Simulation summary

[HSE06 ΔSCF on r2SCAN+rVV10 geometries] amorphous SiO2 with 4.1 OH per nm², Xe atom (in FXe; bonded to F, and to O of the surface) of reacted XeF2 (split into FXe (on O) and F (on Si)), coverage 0.69 per nm² (remark: its lab check passed, but had no case like this; one small patch, and a learned potential made the glass; the surface is metastable, as it has a lower form; other products may be lower; less sure, as electrons probably drifted into a level that the hole pulls down): Xe 3d5/2 binding energy (referenced to the vacuum level of the adsorbate-free surface, calibrated to one measured line) = 678.51 eV
[RPBE ΔSCF on r2SCAN+rVV10 geometries] Ir(111)-(2×2)-O (θ = 1/4, fcc sites), Xe atom (bonded to Ir of the surface) of reacted XeF2 (split into Xe (on Ir) and 2 × F (on Ir)), surface coverage 0.98 nm⁻² (remark: its lab check passed, but had no case like this; other products may be lower): xenon 3d5/2 electron binding energy below the Fermi level after calibration against a single experimental peak = 669.42 eV
[r2SCAN ΔSCF on r2SCAN+rVV10 geometries] Si(100)-(2×1) with the dangling bond of every dimer atom saturated by one H, Xe atom (no bond to the surface) of reacted XeF2 (split into Xe (with no bond to the surface) and 2 × F (on Si)), surface coverage 0.85 nm⁻² (remark: its lab check passed, but had no case like this; other products may be lower): Xe 3d5/2 binding energy (referenced to the vacuum level of the adsorbate-free surface, calibrated to one measured line) = 675.15 eV
[PBEsol ΔSCF on r2SCAN+rVV10 geometries] bare CoSi2(111), ending in a Si-Co-Si trilayer, Xe atom (no bond to the surface) of reacted XeF2 (split into Xe (with no bond to the surface) and 2 × F (on Si)), coverage 0.91 per nm² (remark: its lab check passed, but had no case like this; other products may be lower): xenon 3d5/2 electron binding energy below the Fermi level after calibration against a single experimental peak = 669.70 eV
[PBEsol ΔSCF on r2SCAN+rVV10 geometries] TiSi2(001) (Strukturbericht C54, clean surface), Xe atom (bonded to Ti of the surface) of reacted XeF2 (split into Xe (on Ti) and 2 × F (on Ti)), surface coverage 0.64 nm⁻² (remark: its lab check passed, but had no case like this; the thin slab distorts; the surface is metastable, as it has a lower form; other products may be lower): xenon 3d5/2 electron binding energy below the Fermi level after calibration against a single experimental peak = 670.97 eV
[r2SCAN ΔSCF on r2SCAN+rVV10 geometries] clean Rh(111), Xe atom (bonded to Rh of the surface) of reacted XeF2 (split into Xe (on Rh) and 2 × F (on Rh)), surface coverage 1.01 nm⁻² (remark: its lab check passed, but had no case like this; other products may be lower): xenon 3d5/2 electron binding energy below the Fermi level after calibration against a single experimental peak = 669.86 eV
[RPBE ΔSCF on r2SCAN+rVV10 geometries] Ru(0001), with a quarter layer of O in hcp hollows (2×2), Xe atom (bonded to Ru of the surface) of reacted XeF2 (split into Xe (on Ru) and 2 × F (on Ru)), coverage 0.99 per nm² (remark: its lab check passed, but had no case like this; other products may be lower): xenon 3d5/2 electron binding energy below the Fermi level after calibration against a single experimental peak = 670.00 eV